compound & space group & case & functional & remark & result \\
\hline
adatom of silicon on the CsCl-type RuSi(211) surface terminated by both Ru and Si atoms & - & ideal cut & r2SCAN + transition-state theory with r2SCAN vibrations & this method missed its lab check on pure metals' adatoms; this ideal face wouldn't be stable in equilibrium & log₁₀(D_⊥ / cm² s⁻¹) of the defect at 300 °C, perpendicular to [01-1] -11.9 \\
rhodium adatom on a (101)-oriented, Rh/Si-terminated surface of MnP-structure RhSi & - & top atoms shifted to the lowest form found in the cut's own cell & PBEsol + transition-state theory with r2SCAN vibrations & the same calculation in r2SCAN missed its lab check on pure metals' adatoms & log₁₀(D_∥ / cm² s⁻¹) of the defect at 300 °C, parallel to [010] -13.0; lg(δD) for surface mass transport parallel to [010], δD in cm³/s, T = 100 °C, stoichiometric crystal -42.8; lg(δD) for surface mass transport parallel to [010], δD in cm³/s, T = 300 °C, stoichiometric crystal -31.4; lg(δD) for surface mass transport parallel to [010], δD in cm³/s, T = 400 °C, stoichiometric crystal -28.3 \\
ZrSi2 & Cmcm & V_Zr & r2SCAN + transition-state theory with r2SCAN vibrations & this method missed its lab check on diffusion in compounds; a lower path may exist & log10 of the defect diffusion coefficient along the a axis in cm²/s at 300 °C -43.2 \\
Rh2Si & Pnma & V_Rh & PBEsol + transition-state theory with r2SCAN vibrations & the same calculation in r2SCAN missed its lab check on diffusion in compounds & lg D of the migrating defect in the [010] direction (b axis), D in cm² s⁻¹, 300 °C -11.1 \\